crystal & case & method & remark & log10 D_eff [cm²/s] (T = 100 °C, EF = CBM, trapping at q = 0) & log10 D_eff [cm²/s] (T = 200 °C, EF = CBM, trapping at q = 0) & log10 D_eff [cm²/s] (T = 300 °C, EF = CBM, trapping at q = 0) & log10 D_eff [cm²/s] (T = 400 °C, EF = CBM, trapping at q = 0) \\
\hline
oxygen vacancy (V_O) in amorphous InGaZnO4 quenched at 270 K/ps & 168-atom cell, configuration 1 & HISS + transition-state theory with r²SCAN prefactors & a learned potential made the glass; not checked against measurements; corrected for the glass's own relaxation & -26.6 & -21.1 & -17.4 & -14.8 \\